DFT results

1. Ca1 Nd3 Sc4 Te8 (R3m): r2SCAN shear modulus 32 GPa, Young's modulus 82 GPa
2. Be1 N4 Si2 Zn1 (P21): r²SCAN with the gap of HSE06, with independent particles highest principal long-wave refractive index 2.07, energy of the single oscillator that stands for its dispersion 10.7 eV
3. Ba2 Ir1 Mg1 O6 (Fm-3m): r2SCAN net moment 0.00 μB per atom
4. Zr6RuOs2 (I4/mcm), (101) surface: r2SCAN work function 3.52 eV
5. Au1 S1 (Cccm): r²SCAN with the gap of HSE06, with independent particles film's extinction coefficient k at 193 nm 1.32, film's refractive index n at 193 nm 2.41
6. Cu1 O3 Ta1 (C2/m), temperature: 300, mass of: Cu, mass: 254.0: Boltzmann equation in PET-MAD, on a structure that the potential relaxed and DFT didn't, with Cu's mass set to 254 share of the lattice thermal conductivity that is tunnelling between modes at 300 K by the Boltzmann equation in a learned potential, with one element's mass changed 10.00 %, share of the heat-carrying phonons' scattering that is by four-phonon collisions at 300 K by the Boltzmann equation in a learned potential, with one element's mass changed 13.0 %, free path beyond which half of the heat is carried at 300 K by the Boltzmann equation in a learned potential, with one element's mass changed 16.9 nm, lattice thermal conductivity along a at 300 K by the Boltzmann equation in a learned potential, with one element's mass changed 2.17 W/(m K), lattice thermal conductivity along b at 300 K by the Boltzmann equation in a learned potential, with one element's mass changed 1.75 W/(m K), lattice thermal conductivity along c at 300 K by the Boltzmann equation in a learned potential, with one element's mass changed 2.90 W/(m K)
7. Au1 Cs1 Cu1 Nb1 Te4 (Pna21): r²SCAN+rVV10 bulk modulus 22 GPa
8. Hf2 N3 Sc1 (P63/mmc): r2SCAN bulk modulus 246 GPa
9. Ge1 Nb1 Te3 (P3m1): r²SCAN+D4 density 6.46 g/cm³, energy above competing phases 80 meV/atom, states at Fermi level 0.48 per eV per atom
10. Y2PaCo2 (C2/c): PBEsol volume 20.4 Å³ per atom
11. Co2 Ga1 Ge1 (Fm-3m): r2SCAN calculated band gap 0.00 eV
12. ZrNbTe (P4/nmm): r²SCAN+D4 volume 23.7 Å³ per atom